Calculated properties

We ran PET-OMat-S (machine-learned potential) on Ba3Ga2Ge2 [#71] and found that its compression modulus is 31 GPa.

When the (100) Ruddlesden-Popper Sr2TiO4 surface [#139] (3.9-Å-thick slab) is calculated with HSE06 hybrid DFT, the ionisation energy is 5.02 eV.